Computed values

Q: What does CCSD(T)//ωB97X-D3(BJ) give for the gas-phase DI channel e⁻ + MoCl₃Br → 2e⁻ + MoCl₂Br⁺ + Cl (remark: not checked against measurements; some of this molecule's thresholds have a large triples correction)?
A: The thermochemical threshold energy at 0 K is 12.22 eV.

Task: estimate the r2SCAN result for the (001) surface of VAl3 [I4/mmm] (D022 structure, 16.5 Å slab, relaxed in the 1×1 cell, cut between atomic planes 2.06 Å apart, with Al outermost on one side and V and Al on the other, on the side cut with V and Al outermost, for the V atom 0.23 Å below the outermost atom) (remark: r2SCAN probably overstates the clean faces' magnetism).
Answer: outward displacement from the bulk site -0.07 Å, lateral displacement from the bulk site 0.00 Å, Bader charge 0.02 e, shortest V-Al distance 2.656 Å and atomic magnetic moment 1.20 μB